First-principles data

Pt2Ni3B2 in C2/m, (110) surface, 8.4 Å film
functional: OFR2
work function Φ: 5.23 eV

VAu (010) surface in P2_1/m, 6.9 Å thick layer
functional: DFT (r2SCAN)
mean NN distance: 2.430 angstrom
slab thickness between the outermost nuclei: 7.679 angstrom
minimum interatomic distance: 2.116 angstrom

YWN3 in Cmcm, neutral V_W center, 30 atoms per supercell
functional: DFT (r2SCAN)
calculated largest gap near E_F: 0.524 eV
calculated HOMO-LUMO gap: 0.000 eV

CaC4O4 in I4_1/amd
functional: HISS
calculated E_g^dir: 6.367 eV

MgCuAgTiS4 in I-4
functional: DFT-PBEsol
hole effective mass m_h* harmonically averaged over directions: 1.161 m₀
polycrystalline shear modulus in the Voigt-Reuss-Hill approximation: 15.36 GPa
Hill Young's modulus E_H: 43.07 GPa
elastic stiffness constant C11: 88.28 GPa
elastic stiffness constant C12: 63.71 GPa
elastic stiffness constant C13: 67.28 GPa

GeBi2Se4 in R3m
functional: TPSS
remark: doubtful: it includes the strain energy of another functional's geometry
ΔE_f: -0.35 eV per atom

ordered AlP0.5Sb0.5 in R3m, Bi_Sb center (site 2 of 2), substituted fraction x = 1/8
functional: DFT (r2SCAN)
a: 4.124 angstrom
lattice constant c: 40.58 angstrom
doped-site bond distance d_avg, averaged over the 4 nearest neighbours: 2.653 angstrom
atomic volume change ΔΩ/Ω_0: 0.535 %

CoPd in P-6m2, (11-20) surface, 6.6 Å film
functional: GAM
remark: doubtful: it includes the strain energy of another functional's geometry
E_surf: 1.63 J/m2